DFT results

| formula | space group | functional | remark | heat of formation [eV per atom] |
|---|---|---|---|---|
| tetragonal ZrAuAg2 | I-4m2 | WC | doubtful: it includes the strain energy of another functional's geometry | -0.3 |
| monoclinic TaAg2In | P2/m | BEEF-vdW | - | 0.3 |